The O atom (of those within 4 Å) whose 1s level changes most at an O vacancy holding one H (charge -1; with two electrons trapped on metals) in amorphous mixed oxide of indium, gallium and zinc in the atomic proportions 1:2:1 was studied in r2SCAN meta-GGA (remark: such values missed their lab check; a learned potential made the glass; some sites may ionize in a larger cell; some sites aren't minima in HSE06; some sites include a lasting rearrangement of the glass; most sites are probably less stable than at charge +1), where its mean absolute nuclear quadrupole coupling constant C_Q of oxygen-17 across 28 sites equals 4.27 MHz, its minimum magnitude of the ¹⁷O quadrupolar coupling constant C_Q over 28 sites equals 1.15 MHz, its 28-site maximum of the magnitude of C_Q = eQV_zz/h for O-17 equals 6.02 MHz, its standard deviation (1σ) of the magnitude of the ¹⁷O quadrupolar coupling constant C_Q over 28 sites equals 1.18 MHz, its 5-site mean of the magnitude of C_Q = eQV_zz/h for O-17 bound to 2 Ga and 1 Zn equals 4.90 MHz and its 5-site mean of the magnitude of C_Q = eQV_zz/h for O-17 bound to 1 In and 2 Ga equals 5.16 MHz.

Within HSE06 on r2SCAN geometries, a hydroxyl's O at interstitial H (charge -1; with two electrons trapped on metals) in amorphous In-Ga-Zn oxide (In:Ga:Zn = 1:3:6) (remark: such values missed their lab check; a learned potential made the glass; some sites may ionize in a larger cell; some sites include a lasting rearrangement of the glass; most sites are probably less stable than at charge +1) is found to have a 3-site mean of the magnitude of C_Q = eQV_zz/h for O-17 bound to 1 In and 2 Zn of 5.41 MHz, a mean abs(C_Q) of ¹⁷O over 4 sites coordinated by 2 Zn of 5.83 MHz and a mean abs(C_Q) of ¹⁷O over 4 sites coordinated by 3 Zn of 5.85 MHz.

A hydroxyl's O at interstitial H (charge +1) in amorphous mixed oxide of indium, gallium and zinc in the atomic proportions 10:1:1 was studied in HSE06 on r2SCAN geometries (remark: such values missed their lab check; a learned potential made the glass; some sites aren't minima in HSE06; some sites include a lasting rearrangement of the glass), where its mean abs(C_Q) of ¹⁷O over 13 sites coordinated by 3 In equals 5.31 MHz.

The O atom (of those within 4 Å) whose 1s level changes most at an O vacancy holding one H (charge +1) in amorphous Ga-Zn oxide (Ga:Zn = 1:2) was studied in r2SCAN meta-GGA (remark: such values missed their lab check; a learned potential made the glass; some sites include a lasting rearrangement of the glass), where its mean absolute nuclear quadrupole coupling constant C_Q of oxygen-17 across 21 sites equals 3.29 MHz, its minimum magnitude of the ¹⁷O quadrupolar coupling constant C_Q over 21 sites equals 1.63 MHz, its 21-site maximum of the magnitude of C_Q = eQV_zz/h for O-17 equals 5.98 MHz, its standard deviation (1σ) of the magnitude of the ¹⁷O quadrupolar coupling constant C_Q over 21 sites equals 1.35 MHz, its 5-site mean of the magnitude of C_Q = eQV_zz/h for O-17 bound to 1 Ga and 2 Zn equals 4.76 MHz and its 10-site mean of the magnitude of C_Q = eQV_zz/h for O-17 bound to 1 Ga and 3 Zn equals 2.42 MHz.

A hydroxyl's O at interstitial H (charge +1) in a-GaZnO (Ga:Zn = 1:5) was studied in HSE06 on r2SCAN geometries (remark: such values missed their lab check; a learned potential made the glass; some sites include a lasting rearrangement of the glass), where its mean absolute nuclear quadrupole coupling constant C_Q of oxygen-17 across 28 sites equals 5.51 MHz, its minimum magnitude of the ¹⁷O quadrupolar coupling constant C_Q over 28 sites equals 3.91 MHz, its 28-site maximum of the magnitude of C_Q = eQV_zz/h for O-17 equals 6.96 MHz, its standard deviation (1σ) of the magnitude of the ¹⁷O quadrupolar coupling constant C_Q over 28 sites equals 1.00 MHz, its 5-site mean of the magnitude of C_Q = eQV_zz/h for O-17 bound to 1 Ga and 2 Zn equals 5.43 MHz and its mean abs(C_Q) of ¹⁷O over 19 sites coordinated by 3 Zn equals 5.42 MHz.

Within LAK on r2SCAN geometries, a hydroxyl's O at interstitial H (charge -1; with two electrons trapped on metals) in a-GaZnO (Ga:Zn = 5:1) (remark: such values missed their lab check; a learned potential made the glass; some sites may ionize in a larger cell; some sites aren't minima in HSE06; most sites include a lasting rearrangement of the glass) is found to have a 7-site mean of the magnitude of C_Q = eQV_zz/h for O-17 bound to 1 Ga and 1 Zn of 7.12 MHz.

Within HSE06 on r2SCAN geometries, the O atom (of those within 4 Å) whose 1s level changes most at an O vacancy holding one H (charge -1; with two electrons trapped on metals) in amorphous mixed oxide of indium, gallium and zinc in the atomic proportions 4:2:3 (remark: such values missed their lab check; a learned potential made the glass; most sites may ionize in a larger cell; some sites include a lasting rearrangement of the glass; most sites are probably less stable than at charge +1) is found to have a mean absolute nuclear quadrupole coupling constant C_Q of oxygen-17 across 23 sites of 4.09 MHz, a minimum magnitude of the ¹⁷O quadrupolar coupling constant C_Q over 23 sites of 1.85 MHz, a 23-site maximum of the magnitude of C_Q = eQV_zz/h for O-17 of 5.80 MHz, a standard deviation (1σ) of the magnitude of the ¹⁷O quadrupolar coupling constant C_Q over 23 sites of 1.29 MHz, a magnitude of the ¹⁷O quadrupole coupling constant C_Q (e²qQ/h), mean of 3 sites bonded to 2 In, 1 Ga and 1 Zn of 2.66 MHz and a mean abs(C_Q) of ¹⁷O over 5 sites coordinated by 3 In of 4.33 MHz.

Within r2SCAN meta-GGA, the O atom (of those within 4 Å) whose 1s level changes most at an O vacancy holding one H (charge +1) in a-InZnO (In:Zn = 1:1) (remark: such values missed their lab check; a learned potential made the glass; some sites aren't minima in HSE06; some sites include a lasting rearrangement of the glass) is found to have a mean absolute nuclear quadrupole coupling constant C_Q of oxygen-17 across 21 sites of 2.93 MHz, a minimum magnitude of the ¹⁷O quadrupolar coupling constant C_Q over 21 sites of 1.55 MHz, a 21-site maximum of the magnitude of C_Q = eQV_zz/h for O-17 of 5.33 MHz, a standard deviation (1σ) of the magnitude of the ¹⁷O quadrupolar coupling constant C_Q over 21 sites of 0.99 MHz, a 7-site mean of the magnitude of C_Q = eQV_zz/h for O-17 bound to 2 In and 2 Zn of 2.84 MHz and a 7-site mean of the magnitude of C_Q = eQV_zz/h for O-17 bound to 3 In and 1 Zn of 2.55 MHz.

The O atom (of those within 4 Å) whose 1s level changes most at an O vacancy (charge +2) in amorphous In-Ga-Zn oxide (In:Ga:Zn = 3:1:1) was studied in HSE06 on r2SCAN geometries (remark: such values missed their lab check; a learned potential made the glass; some sites aren't minima in HSE06; some sites include a lasting rearrangement of the glass), where its mean abs(C_Q) of ¹⁷O over 4 sites coordinated by 3 In equals 5.95 MHz, its mean abs(C_Q) of ¹⁷O over 4 sites coordinated by 4 In equals 2.79 MHz and its magnitude of the ¹⁷O quadrupole coupling constant C_Q (e²qQ/h), mean of 5 sites bonded to 1 In, 1 Ga and 1 Zn equals 4.20 MHz.

Within r2SCAN meta-GGA, the O atom (of those within 4 Å) whose 1s level changes most at interstitial H (charge -1) in a-InZnO (In:Zn = 1:3) (remark: such values missed their lab check; a learned potential made the glass; some sites may ionize in a larger cell; some sites aren't minima in HSE06; some sites include a lasting rearrangement of the glass; most sites probably have a lower form) is found to have a mean absolute nuclear quadrupole coupling constant C_Q of oxygen-17 across 28 sites of 2.67 MHz, a minimum magnitude of the ¹⁷O quadrupolar coupling constant C_Q over 28 sites of 0.63 MHz, a 28-site maximum of the magnitude of C_Q = eQV_zz/h for O-17 of 4.95 MHz, a standard deviation (1σ) of the magnitude of the ¹⁷O quadrupolar coupling constant C_Q over 28 sites of 1.16 MHz, a 7-site mean of the magnitude of C_Q = eQV_zz/h for O-17 bound to 2 In and 2 Zn of 1.93 MHz and a 13-site mean of the magnitude of C_Q = eQV_zz/h for O-17 bound to 1 In and 3 Zn of 2.73 MHz.

The O atom (of those within 4 Å) whose 1s level changes most at an O vacancy holding one H (charge -1; with two electrons trapped on metals) in amorphous mixed oxide of indium, gallium and zinc in the atomic proportions 1:4:1 was studied in LAK on r2SCAN geometries (remark: such values missed their lab check; a learned potential made the glass; some sites may ionize in a larger cell; some sites include a lasting rearrangement of the glass; most sites are probably less stable than at charge +1), where its mean absolute nuclear quadrupole coupling constant C_Q of oxygen-17 across 26 sites equals 4.24 MHz, its minimum magnitude of the ¹⁷O quadrupolar coupling constant C_Q over 26 sites equals 1.78 MHz, its 26-site maximum of the magnitude of C_Q = eQV_zz/h for O-17 equals 7.12 MHz, its standard deviation (1σ) of the magnitude of the ¹⁷O quadrupolar coupling constant C_Q over 26 sites equals 1.38 MHz, its 5-site mean of the magnitude of C_Q = eQV_zz/h for O-17 bound to 2 Ga and 1 Zn equals 4.63 MHz and its mean abs(C_Q) of ¹⁷O over 4 sites coordinated by 3 Ga equals 5.23 MHz.